Crystal  Symmetry  System  Method  Surface energy [J/m^2]
manganese niobium sulfide MnNbS5  P2_1/m  (101) surface, terminated by S over S, S and S  r2SCAN+rVV10  0.36
RuP  Pnma  (011) surface, ending in P over Ru  r2SCAN meta-GGA  1.26
CoTa2O6  P42/mnm  (001) surface, ending in half a plane of CoO2 over TaO2  r2SCAN+U  1.43
Th-Au compound Th2Au  I4/mcm  (211) surface, terminated by Au over Th  r2SCAN meta-GGA  1.14
manganese indium gallium fluoride MnInGaF6  P312  (2-1-14) surface, terminated by F over MnInGaF4  r2SCAN+U  0.25
calcium aluminum phosphide Ca3AlP3  Pnma  (100) surface, terminated by P over Ca  r2SCAN meta-GGA  0.59
ullmannite-type BiIrSe  -  (110) surface, terminated by Bi over BiIrSe  r2SCAN meta-GGA  1.26
barium silver arsenide BaAg2As2  I4/mmm  (001) surface, terminated by half a layer of Ba over As  r2SCAN meta-GGA  0.55